compound; space group; case; method; remark; result
wolframite-type ScNbO4; P2/c, no. 13; +2% (001) biaxial strain, out-of-plane dimension fixed; rSCAN; doubtful; hole conductivity effective mass (directional harmonic mean) 2.588 m₀
Sn4SSeTe2; -; 2D sheet; rev-vdW-DF2; -; hole conductivity effective mass (directional harmonic mean) 0.330 m₀
Zn4TeSe3; R3m, no. 160; -; optB88-vdW; -; "hole conductivity effective mass (directional harmonic mean) 0.229 m₀; Voigt–Reuss–Hill shear modulus 21.59 GPa; isotropic Young's modulus in the Voigt–Reuss–Hill (VRH) scheme 57.89 GPa; C11 98.19 GPa; C12 46.74 GPa"
CuC5N3H4S; P2_1, no. 4; -; r2SCAN+D3(BJ); -; hole conductivity effective mass (directional harmonic mean) 1.619 m₀